Simulation summary

Task: estimate the GLLB-SC result for orthorhombic HfSrO₃ [Amm2, no. 38] (remark: doubtful).
Answer: hole conductivity effective mass (directional harmonic mean) 2.177 mₑ

Q: What does DFT-LDA give for tetragonal NbTaK₂S₆ [P4/mmm, no. 123]?
A: The ρ is 4.150 g/cm^3, the mean distance to the closest neighbouring atom is 2.584 angstrom, the a-axis lattice constant is 4.775 angstrom, the c-axis lattice parameter is 9.552 angstrom and the mean distance d_avg of the 2 nearest atoms from the S site is 2.388 angstrom.